ReCl2Br2 [Immm], neutral chlorine-on-bromine antisite (site 1 of 2), 30-atom host supercell, chemical potentials taken from the elemental phases | DFT-LDA (remark: doubtful: it includes the strain energy of another functional's geometry) | defect formation energy -0.2 eV